DFT results

r²SCAN run on MgCu6O8 (Fm-3m, no. 225), neutral oxygen vacancy, 30-atom cell finished: density of states within about 0.4 eV of the Fermi energy = 0.458 states/eV per atom
r²SCAN run on PtBi2Se (R-3m), neutral Se vacancy, 28-atom cell finished: density of states within about 0.4 eV of the Fermi energy = 0.476 states/eV per atom
BEEF-vdW run on D019 WIr3 (P63/mmc) finished: density of states within about 0.4 eV of the Fermi energy = 0.579 states/eV per atom
EV93 run on MgYAg6 (C2/m) finished: density of states within about 0.4 eV of the Fermi energy = 0.392 states/eV per atom
optB88-vdW run on TaW2S5Se (Cm, no. 8), phosphorus substitutional on sulfur (site 3 of 3), 5% P finished: density of states within about 0.4 eV of the Fermi energy = 0.427 states/eV per atom
HISS run on ordered HfS0.6SeTe0.4 (P3m1, no. 156) finished: density of states within about 0.4 eV of the Fermi energy = 0.115 states/eV per atom
SCAN+rVV10 run on Ca2BiAs (P4/mmm, no. 123) finished: density of states within about 0.4 eV of the Fermi energy = 0.412 states/eV per atom
LDA run on ZrTaAlC (P63mc), O substituting for C, 25% O finished: density of states within about 0.4 eV of the Fermi energy = 0.331 states/eV per atom
r2SCAN+SOC run on Ta16Ru2C9 (C2/m), close pair finished: density of states within about 0.4 eV of the Fermi energy = 0.393 states/eV per atom
r²SCAN run on Zr3TiIn3Se8 (R-3m), neutral Ne interstitial, 30-atom cell finished: density of states within about 0.4 eV of the Fermi energy = 0.565 states/eV per atom
HSE06 run on Zr3Nb2Ge3 (P63/mcm) finished: density of states within about 0.4 eV of the Fermi energy = 0.448 states/eV per atom
GGA-PBEsol run on hP12-WB2, germanium substitutional on tungsten, 1 in 16 finished: density of states within about 0.4 eV of the Fermi energy = 0.301 states/eV per atom
GGA-PBEsol run on ScV2Ga4 (I4/mmm, no. 139), neutral gallium-on-vanadium antisite, 28-atom cell finished: density of states within about 0.4 eV of the Fermi energy = 0.569 states/eV per atom, spin polarization near the Fermi level = -3.70 %, total magnetization of the cell = 0.917 Bohr magnetons, largest on-site spin moment = 0.410 Bohr magnetons
GGA-PBEsol run on Zr2PdNiCu2In2 (P-4m2, no. 115) finished: density of states within about 0.4 eV of the Fermi energy = 0.439 states/eV per atom
rev-vdW-DF2 run on ZrNiCuSi2 (I-4m2, no. 119), niobium substitutional on zirconium, 1 in 5 finished: density of states within about 0.4 eV of the Fermi energy = 0.295 states/eV per atom
GGA-PBEsol run on Y2Pd6Sb3 (P31m), Sn substituting for Sb, 1 in 9 finished: density of states within about 0.4 eV of the Fermi energy = 0.441 states/eV per atom